Formula & Functional & VBO (Bi$_2$O$_2$S relative to MoO$_3$) [eV] & CBO (Bi$_2$O$_2$S relative to MoO$_3$) [eV] \\
\hline
Pnnm Bi2O2S(021) on Pnma MoO3(100) & r2SCAN+rVV10 with HSE06 band edges & 2.57 & 0.704 \\